With rev-vdW-DF2, we obtain for the reaction Ti(C6H6)2(g) + SiH3CH3(g) → TiSi(s) + 19/9 C6H6(g) + 2 H2(g) + 1/3 CH4(g) (remark: this method missed its lab check, putting depositions too far uphill) an electronic contribution to the reaction energy of -1.18 eV, a Δ_rG at 200 °C, p_i = 1 bar for every gas of -2.59 eV, a Δ_rG at 300 °C, p_i = 1 bar for every gas of -2.86 eV and a Δ_rG at 400 °C, p_i = 1 bar for every gas of -3.13 eV.

Calculations on the reaction Co(acac)2(g) + Si2H6(g) → CoSi2(s) + 2 CH3CCH(g) + 2 HCHO(g) + 2 CO(g) + 4 H2(g) (acac: acetylacetonate) with RPBE//rev-vdW-DF2 (remark: this method missed its lab check, putting depositions too far uphill) yield an electronic contribution to the reaction energy of 5.68 eV, a Δ_rG at 200 °C, p_i = 1 bar for every gas of -0.64 eV, a Δ_rG at 300 °C, p_i = 1 bar for every gas of -1.78 eV and a Δ_rG at 400 °C, p_i = 1 bar for every gas of -2.92 eV.

With rev-vdW-DF2, we obtain for the reaction Ni(dmap)2(g) + 1/2 [Al(N(CH3)2)3]2(g) → Ni(s) + Al(N(CH3)2)2(dmap)(g) + Hdmap(g) + CH3NCH2(g) (Hdmap: 1-dimethylamino-2-propanol, dmap: 1-dimethylamino-2-propoxide) (remark: this method missed its lab check, putting depositions too far uphill) an electronic contribution to the reaction energy of 0.09 eV, a Δ_rG at 200 °C, p_i = 1 bar for every gas of -1.52 eV, a Δ_rG at 300 °C, p_i = 1 bar for every gas of -1.83 eV and a Δ_rG at 400 °C, p_i = 1 bar for every gas of -2.13 eV.

With optB88-vdW//rev-vdW-DF2, we obtain for the overall reaction TiI4 (g) + 3Si2H6 (g) → TiSi2 (s) + SiI4 (g) + 3H2 (g) + 3SiH4 (g) (remark: this method missed its lab check, putting depositions too far uphill) an electronic contribution to the reaction energy of -0.08 eV, a Δ_rG at 200 °C, p_i = 1 bar for every gas of -1.44 eV, a Δ_rG at 300 °C, p_i = 1 bar for every gas of -1.69 eV and a Δ_rG at 400 °C, p_i = 1 bar for every gas of -1.93 eV.

With optB88-vdW//rev-vdW-DF2, we obtain for the reaction W((CH3)3CN)2(N(CH3)2)2(g) → W(s) + 2 CH3C(CH2)CH3(g) + 2 CH3NCH2(g) + 2 H2(g) + N2(g) (remark: this method missed its lab check, putting depositions too far uphill) an electronic contribution to the reaction energy of 4.50 eV, a Δ_rG at 200 °C, p_i = 1 bar for every gas of -0.54 eV, a Δ_rG at 300 °C, p_i = 1 bar for every gas of -1.43 eV and a Δ_rG at 400 °C, p_i = 1 bar for every gas of -2.32 eV.

With RPBE//rev-vdW-DF2, we obtain for the reaction NiCp(NO)(g) + 5/2 SiH2I2(g) → NiSi(s) + cyclo[CH(SiI3)CHCHCHCH](g) + 1/2 SiI2(g) + 1/2 I2(g) + NH3(g) + H2O(g) (remark: this method missed its lab check, putting depositions too far uphill) an electronic contribution to the reaction energy of -2.57 eV, a Δ_rG at 200 °C, p_i = 1 bar for every gas of -2.42 eV, a Δ_rG at 300 °C, p_i = 1 bar for every gas of -2.46 eV and a Δ_rG at 400 °C, p_i = 1 bar for every gas of -2.51 eV.

Calculations on the reaction HfCp2Cl2(g) + 11/3 SiH2Cl2(g) → HfSi(s) + 5/3 CpH(g) + 5/3 SiHCl3(g) + SiCl2(g) + 5/6 C2H4(g) + 7/3 HCl(g) with RPBE//rev-vdW-DF2 (remark: this method missed its lab check, putting depositions too far uphill) yield an electronic contribution to the reaction energy of 4.39 eV, a Δ_rG at 200 °C, p_i = 1 bar for every gas of 2.42 eV, a Δ_rG at 300 °C, p_i = 1 bar for every gas of 2.01 eV and a Δ_rG at 400 °C, p_i = 1 bar for every gas of 1.61 eV.

With optB88-vdW//rev-vdW-DF2, we obtain for the reaction Zr(CH3)2Cp2(g) + 4 SiH3Cl(g) → ZrSi2(s) + CpH(g) + 2 SiCl2(g) + 7/2 C2H4(g) + 4 H2(g) (remark: this method missed its lab check, putting depositions too far uphill) an electronic contribution to the reaction energy of 3.88 eV, a Δ_rG at 200 °C, p_i = 1 bar for every gas of 0.26 eV, a Δ_rG at 300 °C, p_i = 1 bar for every gas of -0.48 eV and a Δ_rG at 400 °C, p_i = 1 bar for every gas of -1.21 eV.

Calculations on the reaction Co(acac)2(g) + 6 O2(g) → Co(s) + 6 CO2(g) + 4 CO(g) + 7 H2(g) (acac: acetylacetonate) with r2SCAN+rVV10//rev-vdW-DF2 (remark: this method missed its lab check, putting depositions too far uphill) yield an electronic contribution to the reaction energy of -15.95 eV, a Δ_rG at 200 °C, p_i = 1 bar for every gas of -23.70 eV, a Δ_rG at 300 °C, p_i = 1 bar for every gas of -25.01 eV and a Δ_rG at 400 °C, p_i = 1 bar for every gas of -26.33 eV.

Calculations on the gas–solid reaction IrF6(g) + 1/2 Si3H8(g) → IrSi(s) + 1/2 SiF4(g) + 4 HF(g), written per IrF6 molecule with r2SCAN+rVV10//rev-vdW-DF2 (remark: this method missed its lab check, putting depositions too far uphill) yield an electronic contribution to the reaction energy of -10.38 eV, a Δ_rG at 200 °C, p_i = 1 bar for every gas of -12.03 eV, a Δ_rG at 300 °C, p_i = 1 bar for every gas of -12.40 eV and a Δ_rG at 400 °C, p_i = 1 bar for every gas of -12.78 eV.

Calculations on the reaction 1/2 W(s) + HI(g) → 1/2 WI2(s) + 1/2 H2(g) with RPBE//rev-vdW-DF2 (remark: not checked against measurements) yield an electronic contribution to the reaction energy of -0.26 eV, a Δ_rG at 200 °C, p_i = 1 bar for every gas of 0.22 eV, a Δ_rG at 300 °C, p_i = 1 bar for every gas of 0.31 eV and a Δ_rG at 400 °C, p_i = 1 bar for every gas of 0.40 eV.

Calculations on the reaction 1/4 [CuCl]4(g) + SiH(CH3)3(g) → Cu(s) + SiCl(CH3)3(g) + 1/2 H2(g) with optB88-vdW//rev-vdW-DF2 (remark: this method missed its lab check, putting depositions too far uphill) yield an electronic contribution to the reaction energy of -1.12 eV, a Δ_rG at 200 °C, p_i = 1 bar for every gas of -1.16 eV, a Δ_rG at 300 °C, p_i = 1 bar for every gas of -1.17 eV and a Δ_rG at 400 °C, p_i = 1 bar for every gas of -1.18 eV.

With RPBE//rev-vdW-DF2, we obtain for the reaction TiN(s) + Ti(CH3CH(CH3)O)4(g) → 2 TiO2(s) + 5 C(s) + 1/2 N2(g) + 7 CH4(g) (remark: this method missed its lab check, putting depositions too far uphill) an electronic contribution to the reaction energy of -4.94 eV, a Δ_rG at 200 °C, p_i = 1 bar for every gas of -9.31 eV, a Δ_rG at 300 °C, p_i = 1 bar for every gas of -10.08 eV and a Δ_rG at 400 °C, p_i = 1 bar for every gas of -10.84 eV.

With r2SCAN+rVV10//rev-vdW-DF2, we obtain for the reaction 5 MoO2Br2(g) + 18 SiH3N(CH3)2(g) → Mo5Si3(s) + 18 HN(CH3)2(g) + 5 SiBr2(g) + 10 SiO(g) + 18 H2(g) (remark: this method missed its lab check, putting depositions too far uphill) an electronic contribution to the reaction energy of 20.96 eV, a Δ_rG at 200 °C, p_i = 1 bar for every gas of 3.86 eV, a Δ_rG at 300 °C, p_i = 1 bar for every gas of 0.32 eV and a Δ_rG at 400 °C, p_i = 1 bar for every gas of -3.19 eV.

Calculations on the reaction 6 Al(C2H5)3(g) + 1/2 [ScI3]2(g) → Al3Sc(s) + 3 Al(C2H5)2I(g) + 6 C2H4(g) + 6 C2H6(g) with RPBE//rev-vdW-DF2 (remark: this method missed its lab check, putting depositions too far uphill) yield an electronic contribution to the reaction energy of -0.51 eV, a Δ_rG at 200 °C, p_i = 1 bar for every gas of -5.69 eV, a Δ_rG at 300 °C, p_i = 1 bar for every gas of -6.71 eV and a Δ_rG at 400 °C, p_i = 1 bar for every gas of -7.69 eV.

Calculations on the reaction IrCp(CO)2(g) + 11/4 O3(g) → Ir(s) + 3/4 CpH(g) + 5/4 CO2(g) + 2 CO(g) + 11/4 O2(g) + 1/4 H2O(g) with optB88-vdW//rev-vdW-DF2 (remark: this method missed its lab check, putting depositions too far uphill) yield an electronic contribution to the reaction energy of -8.35 eV, a Δ_rG at 200 °C, p_i = 1 bar for every gas of -10.64 eV, a Δ_rG at 300 °C, p_i = 1 bar for every gas of -11.10 eV and a Δ_rG at 400 °C, p_i = 1 bar for every gas of -11.56 eV.